Calculated properties

r2SCAN on HSE06 geometries gives a Fe-on-Si substitution (Fe$_{\mathrm{Si}}$) in β-silicon nitride (P6$_3$/m, hexagonal) (charge 0, spin 2, about Cs symmetry, nucleus: N with 2 Si at 1.73 to 1.74 Å and 1 Fe at 1.81 Å, 1.81 Å from the atom with the most spin) (remark: the ground state is unsure; the sign means little, as η is near 1) a ¹⁴N quadrupole coupling constant e²qQ/h of 2.59 MHz.